Calculated properties

Calculations on phosphorus replacing sulfur in Na2BaS2 (P-3m1) (sublattice concentration 1/12) with DFT-PBEsol yield a total spin moment m_s of the cell of 1 μB and a max. atomic spin moment m_s of 0.296 μB.

With rSCAN, we obtain for a neutral oxygen vacancy (4-fold site) in antiferrodistortive strontium titanate (cell size N_atoms = 40) (remark: doubtful: the moment doesn't fit the electron count, so bands are partly filled on this k-mesh) a total spin moment m_s of the cell of 0.707 μB and a max. atomic spin moment m_s of 0.108 μB.

Calculations on Te substituting for Cl in TlCl (Fm-3m) (1 in 16) with DFT-PBE yield a total spin moment m_s of the cell of 0.997 μB and a max. atomic spin moment m_s of 0.301 μB.

Calculations on niobium replacing germanium (site 2 of 2) in ZrGe3O8 (Immm) (sublattice concentration 1/6) with DFT-PBEsol (remark: doubtful: the moment doesn't fit the electron count, so bands are partly filled on this k-mesh) yield a total spin moment m_s of the cell of 0.627 μB and a max. atomic spin moment m_s of 0.400 μB.

Calculations on Sb substituting for Ge in SiGe2N4 (I-42d) (1 in 8) with DFT-r2SCAN yield a total spin moment m_s of the cell of 0.925 μB and a max. atomic spin moment m_s of 0.178 μB.

With DFT-PBE, we obtain for tin replacing arsenic in ilmenite-type lithium metaarsenate (R-3) (Sn doping level: 25%) a total spin moment m_s of the cell of 0.999 μB and a max. atomic spin moment m_s of 0.154 μB.

Calculations on Cu substituting for Mg (site 2 of 2) in MgZn2O3 (P3m1) (1 in 6) with DFT-PBE yield a total spin moment m_s of the cell of 1 μB and a max. atomic spin moment m_s of 0.592 μB.

Calculations on selenium replacing phosphorus (8-fold site) in Sr3P4 (Cc) (sublattice concentration 1/16) with DFT-PBEsol (remark: doubtful) yield a total spin moment m_s of the cell of 0.330 μB and a max. atomic spin moment m_s of 0.040 μB.

Calculations on tellurium replacing bromine (site 2 of 2) in antimony tribromide (C2/m) (sublattice concentration 1/24) with PBE+D3(BJ) yield a total spin moment m_s of the cell of 1 μB and a max. atomic spin moment m_s of 0.407 μB.

Calculations on a neutral nitrogen vacancy (next to 1 Ge and 2 Si) in ordered Ge0.5Si2.5N4 (I-4) (cell size N_atoms = 28) with DFT-PBE yield a total spin moment m_s of the cell of 0.999 μB and a max. atomic spin moment m_s of 0.160 μB.

With DFT-PBE, we obtain for molybdenum replacing tantalum in NbTaLi2O6 (R3) (sublattice concentration 1/4) (remark: doubtful) a total spin moment m_s of the cell of 1 μB and a max. atomic spin moment m_s of 0.668 μB.

Calculations on Bi substituting for Se in W2S3Se (Pmn21) (1 in 4) with PBE0 (remark: doubtful) yield a total spin moment m_s of the cell of 0.000 μB and a max. atomic spin moment m_s of 0.000 μB.

With DFT-r2SCAN, we obtain for a neutral cadmium vacancy (next to 4 S) in ordered CdS0.5Se0.5 (P3m1) (cell size N_atoms = 32) (remark: doubtful: the moment doesn't fit the electron count, so bands are partly filled on this k-mesh) a total spin moment m_s of the cell of 1.559 μB and a max. atomic spin moment m_s of 0.208 μB.

With DFT-PBE, we obtain for Se substituting for P in Ga4SbP3 (P-43m) (1 in 12) (remark: doubtful) a total spin moment m_s of the cell of 0.328 μB and a max. atomic spin moment m_s of 0.009 μB.

With DFT (LDA), we obtain for a neutral gallium vacancy in ordered Ga0.25Al0.75N (P3m1) (+3% biaxial strain in the (0001) plane, 32-atom supercell) (remark: doubtful: the moment doesn't fit the electron count, so bands are partly filled on this k-mesh) a total spin moment m_s of the cell of 2.115 μB and a max. atomic spin moment m_s of 0.679 μB.

Calculations on a neutral phosphorus interstitial in InAl3PAs3 (Pm) (cell size N_atoms = 32) with DFT-PBEsol (remark: doubtful) yield a total spin moment m_s of the cell of 0.266 μB and a max. atomic spin moment m_s of 0.034 μB.

Calculations on a neutral arsenic vacancy (next to 2 Ti and 4 W) in WTiAs2 (Imm2) (biaxial ε_∥ = +1% on (010) ≡ {100}_tet, 36 atoms/cell) with vdW-DF2 (remark: doubtful) yield a total spin moment m_s of the cell of 0.004 μB and a max. atomic spin moment m_s of 0.001 μB.

With DFT (LDA), we obtain for antimony replacing sulfur in pyrite-type CdS2 (Pa-3) (sublattice concentration 1/16) (remark: doubtful) a total spin moment m_s of the cell of 0.245 μB and a max. atomic spin moment m_s of 0.079 μB.

Calculations on Te substituting for P (next to 3 Li and 6 Mg) in MgLiP (P-62m) (11.1% Te) with r²SCAN0 (remark: doubtful) yield a total spin moment m_s of the cell of 0.500 μB and a max. atomic spin moment m_s of 0.010 μB.

With DFT (LDA), we obtain for zinc replacing nickel (site 1 of 2) in InSbNi2O6 (R3) (Zn doping level: 25%) (remark: not the ground state) a total spin moment m_s of the cell of 6 μB and a max. atomic spin moment m_s of 1.533 μB.

Calculations on a neutral mercury vacancy (site 2 of 3) in ordered Hg0.5Cd0.5S (Cm) (cell size N_atoms = 36) with DFT (LDA) (remark: doubtful) yield a total spin moment m_s of the cell of 0.001 μB.

With DFT-PBEsol, we obtain for antimony replacing cadmium in a sheet of cadmium chloride (Sb doping level: 8.33%) a total spin moment m_s of the cell of 1 μB and a max. atomic spin moment m_s of 0.344 μB.

Calculations on a neutral boron vacancy (site 2 of 2) in AlB5N6 (P31m) (cell size N_atoms = 36) with DFT-PBE yield a total spin moment m_s of the cell of 3 μB.

Calculations on selenium replacing chlorine in alpha-beryllium chloride (sublattice concentration 1/20) with rVV10 yield a total spin moment m_s of the cell of 1 μB and a max. atomic spin moment m_s of 0.362 μB.